Calculated properties

Q: What does DFT (r2SCAN) give for a Ti substitutional on La in pyrochlore lanthanum zirconate (1 in every 8 substituted)?
A: The calculated occupied-unoccupied gap is 0.819 eV.

Task: estimate the DFT (r2SCAN) result for a neutral Pt vacancy (8-fold site) in Y2HfPt3Si4 in P-4m2 (30-atom cell).
Answer: electronic DOS in a window of about ±0.4 eV centered on the Fermi energy 0.334 states/eV per atom

Q: What does DFT-PBEsol give for a (110) film of Sr2Cu (about 8 Å thick, with Mg for the outermost Cu)?
A: The calculated E_g is 0.00 eV.

Q: What does DFT (r2SCAN) give for monoclinic Cu2Ti3O8 in C2/m (remark: not the ground state)?
A: The maximum atom-resolved spin moment is 0.682 μB.